homolytic cleavage of the Mn–I bond in gaseous MnI by B2GP-PLYP-D3(BJ)//ωB97X-D3(BJ) (remark: not checked against measurements; includes a large, rough spin-orbit shift) => bond dissociation energy (BDE) at 0 K 2.19 eV
gas-phase dissociation Hf(NMe2)(OH) → Hf(OH) + NMe2 by B2GP-PLYP-D3(BJ)//ωB97X-D3(BJ) (remark: not checked against measurements) => bond dissociation energy (BDE) at 0 K 4.04 eV
gas-phase dissociation As(NMe2) → As + NMe2 by PBE0-D3(BJ)//ωB97X-D3(BJ) (remark: not checked against measurements; a ground state's spin is unsure) => bond dissociation energy (BDE) at 0 K 2.20 eV
the gas-phase dissociation TeBr4 → TeBr3 + Br by B2GP-PLYP-D3(BJ)//ωB97X-D3(BJ) (remark: not checked against measurements) => bond dissociation energy (BDE) at 0 K 1.82 eV